{"formula": "α-LiGaO2", "sg": "R-3m", "case": "+2.4% uniaxial strain along [11-20]", "xc": "PBEsol+D3(BJ)", "average electron effective mass [m₀]": 0.39}
{"formula": "SnHfSr2O6", "sg": "P4/mcc, tetragonal", "xc": "PBE", "average electron effective mass [m₀]": 0.44}
{"formula": "Mg8S7Se", "sg": "P3m1", "case": "-0.5% uniaxial strain along [0001]", "xc": "PBEsol", "average electron effective mass [m₀]": 0.25}
{"formula": "baria", "sg": "P4/nmm, tetragonal", "case": "at the lattice parameters of PbO", "xc": "PBE", "average electron effective mass [m₀]": 0.47, "expt.": "unstrained BaO (phase not stated): electron mass = 0.86 m_e (500 to 700 K, polaron, Hall mobility)"}
{"formula": "SiC3", "sg": "Imm2, orthorhombic", "xc": "GFN1-xTB (tight binding)", "average electron effective mass [m₀]": 0.74}
{"formula": "ordered Hf0.25Ti0.75O2", "sg": "Pm, monoclinic", "xc": "GFN1-xTB (tight binding)", "remark": "doubtful: it relaxed to a cell whose proportions differ from the given one's by over 8%", "average electron effective mass [m₀]": 2.54}
{"formula": "ordered AlP0.6As0.4", "sg": "R3m, rhombohedral", "xc": "mBJ", "average electron effective mass [m₀]": 0.37}
{"formula": "MgZnO2", "sg": "Cm", "case": "at 12 GPa", "xc": "PBE+D3(BJ)", "average electron effective mass [m₀]": 0.29}
{"formula": "ScAlO3", "sg": "R32", "xc": "PBE", "remark": "doubtful", "average electron effective mass [m₀]": 1.87}
{"formula": "33R-SiC", "sg": "R3m", "case": "+3% uniaxial strain along [11-20], other dimensions held", "xc": "r2SCAN", "remark": "doubtful: the result may have an error that comes from the set-up or the analysis", "average electron effective mass [m₀]": 0.45, "expt.": "unstrained SiC (alpha, wurtzite, P63mc): electron mass = 0.6 m_e (300 K)"}
{"formula": "ordered Hf0.5Zr0.25Ti0.25O2", "sg": "C222, orthorhombic", "case": "+0.5% equibiaxial strain in (001)", "xc": "r2SCAN", "remark": "doubtful", "average electron effective mass [m₀]": 0.98}
{"formula": "InCuLa4O8", "sg": "C2/m, monoclinic", "xc": "revPBE+D3(BJ)", "remark": "doubtful: the gap is so narrow that the bands may be inverted", "average electron effective mass [m₀]": 0.50}
{"formula": "Y2La4O9", "sg": "C2/m, monoclinic", "case": "under 10 GPa pressure", "xc": "PBEsol", "average electron effective mass [m₀]": 1.13}
{"formula": "Zn2Mg5O7", "sg": "C2/m, monoclinic", "case": "+4.5% uniaxial strain parallel to [010]", "xc": "r2SCAN+D4", "average electron effective mass [m₀]": 0.33}
{"formula": "dihydrogen monoxide", "sg": "P42nm, tetragonal", "case": "+2.4% uniaxial strain parallel to [001]", "xc": "rev-vdW-DF2", "average electron effective mass [m₀]": 0.45}
{"formula": "GeBi3SbTe7", "sg": "P3m1, trigonal", "case": "under 2 GPa pressure", "xc": "PBE", "remark": "doubtful: the gap is so narrow that the bands may be inverted", "average electron effective mass [m₀]": 0.10}
{"formula": "Zn2SnSiO6", "sg": "P21/c", "xc": "PBEsol", "average electron effective mass [m₀]": 0.24}
{"formula": "TiSc2ZnO6", "sg": "R3, rhombohedral", "xc": "RPBE", "average electron effective mass [m₀]": 2.04}
{"formula": "anatase titanium(IV) oxide", "xc": "PBEsol", "average electron effective mass [m₀]": 0.57, "expt.": "electron mass = 1 m_e (anatase, single crystal)"}
{"formula": "LaScO3", "sg": "P3m1", "xc": "r2SCAN", "average electron effective mass [m₀]": 1.01}
{"formula": "ZnMg2O3", "sg": "P-3m1, trigonal", "case": "+3% [0001] uniaxial strain, lateral dimensions fixed", "xc": "revPBE+D3(BJ)", "average electron effective mass [m₀]": 0.30}
{"formula": "CuBiCl4", "sg": "Cmmm", "xc": "r2SCAN", "average electron effective mass [m₀]": 1.01}
{"formula": "Na2S3", "sg": "Cmc21", "xc": "r2SCAN+D3(BJ)", "average electron effective mass [m₀]": 0.52}
{"formula": "MgGeO2", "sg": "P4mm, tetragonal", "xc": "rev-vdW-DF2", "average electron effective mass [m₀]": 0.57}